| formula | case | method | remark | result |
|---|---|---|---|---|
| adlayer of CHC on Al-terminated D023-ZrAl$_3$(110) | 1.47 nm² surface supercell | RPBE//rev-vdW-DF2 | not checked against measurements | ΔE$_f$ per adsorbate at 0.7 nm^-2 vs. CH$_4$(g) and H$_2$(g), mean 3.70 eV; ΔE$_f$ per adsorbate at 2.7 nm^-2 vs. CH$_4$(g) and H$_2$(g), mean 3.62 eV; ΔE$_f$ per adsorbate at 4.1 nm^-2 vs. CH$_4$(g) and H$_2$(g), mean 3.66 eV |
| an adlayer of atomic N on Si/Ti-terminated Ti5Si3(0001) | 1.44 nm² cell | r²SCAN+rVV10//rev-vdW-DF2 | not checked against measurements; the surface itself rearranges; run without spin, with rev-vdW-DF2's change with spin added; the program warned about an electronic state | adlayer formation energy per adsorbate at 6.3/nm², with gas-phase N$_2$ as the reference state -2.56 eV; adlayer formation energy per adsorbate at 9.0/nm², with gas-phase N$_2$ as the reference state -2.15 eV; adlayer formation energy per adsorbate at 12.5/nm², with gas-phase N$_2$ as the reference state -1.92 eV |
| nickel adatom layer on the aluminum-terminated NiAl(100) surface | 1.0 nm² surface supercell | RPBE//rev-vdW-DF2 | not checked against measurements; lies above a mixture of thinner and denser layers in rev-vdW-DF2 | average formation energy per adsorbate at a coverage of 14.1 nm⁻², relative to bulk Ni -0.28 eV; average formation energy per adsorbate at a coverage of 16.1 nm⁻², relative to bulk Ni -0.21 eV |
| an adlayer of atomic N on Al/Cu-terminated θ-CuAl2(101) | 1.41 nm² cell | rev-vdW-DF2 | not checked against measurements; the surface itself rearranges | adlayer formation energy per adsorbate at 0.7/nm², with gas-phase N$_2$ as the reference state -1.28 eV; adlayer formation energy per adsorbate at 4.3/nm², with gas-phase N$_2$ as the reference state -1.17 eV; adlayer formation energy per adsorbate at 6.4/nm², with gas-phase N$_2$ as the reference state -1.09 eV |
| an adlayer of atomic B on Rh(100) | 1.16 nm² cell | RPBE//rev-vdW-DF2 | the surface itself rearranges; the thin slab's top layer has slid | ΔE$_f$ per adsorbate at 13.8 nm^-2 vs. BH$_3$(g) and H$_2$(g), mean -1.69 eV |
| cyclopentadienyl on the Ir(100) surface | 1.86 nm² surface supercell | optB88-vdW//rev-vdW-DF2 | not checked against measurements | ΔE$_f$ per adsorbate at 0.5 nm^-2 vs. CH$_4$(g) and H$_2$(g), mean 2.99 eV; ΔE$_f$ per adsorbate at 1.1 nm^-2 vs. CH$_4$(g) and H$_2$(g), mean 3.03 eV; ΔE$_f$ per adsorbate at 1.6 nm^-2 vs. CH$_4$(g) and H$_2$(g), mean 3.08 eV; ΔE$_f$ per adsorbate at 2.1 nm^-2 vs. CH$_4$(g) and H$_2$(g), mean 3.12 eV; ΔE$_f$ per adsorbate at 2.7 nm^-2 vs. CH$_4$(g) and H$_2$(g), mean 3.18 eV; ΔE$_f$ per adsorbate at 3.2 nm^-2 vs. CH$_4$(g) and H$_2$(g), mean 3.68 eV |
| adlayer of hfac on Al/Cu-terminated η2-CuAl(001) (axes b < c < a) | 1.48 nm² cell, hfac: hexafluoroacetylacetonate | rev-vdW-DF2 | not checked against measurements; at best metastable in rev-vdW-DF2; a forced packing, past saturation | average formation energy per adsorbate at a coverage of 3.4 nm⁻², relative to gas-phase H$_2$O, CH$_4$, HF and H$_2$ 7.98 eV |
| an adlayer of Cp on Al-terminated Ni2Al3(10-11) | 1.93 nm² cell | RPBE//rev-vdW-DF2 | not checked against measurements; at best metastable in rev-vdW-DF2; a forced packing, past saturation | ΔE$_f$ per adsorbate at 6.2 nm^-2 vs. CH$_4$(g) and H$_2$(g), mean 8.06 eV |